Calculated properties

crystal; symmetry; case; theory; remark; result
Ta2BP; -; (11-20) surface slab, about 8 Å thick (on the ordered crystal's own axes), with Ga for the outermost B; revPBE; -; work function 4.61 eV
Pb4SnSe4Te; R3m, #160; -; PBEsol; -; "lattice constant a 4.341 Å; lattice constant c 53.17 Å"
In2GaAl3Sb6; Cm, #8; -; PBEsol+D3; doubtful: it includes the strain energy of another functional's geometry; formation energy -0.09 eV/atom
TaNb2CN2(001) surface; Immm, #71; 14.0 Å film; PBEsol; -; work function 3.43 eV
Mo2S3Se; C2/m; -; LDA; -; calculated smallest direct gap 1.432 eV
In2AlAsSb2(11-20) surface; P3m1, #156; 4.5 Å film; PBE; -; "mean distance to the nearest neighbour 2.645 Å; distance between the film's outermost nuclei 3.142 Å; shortest distance between two atoms 2.625 Å"
SnGe3SSe3; Pm, #6; -; LDA; -; volume 22.0 Å³/atom
Sc2NbVAl4Sb4; C222, #21; -; PET-OMat-S (machine-learned potential); -; bulk modulus 83 GPa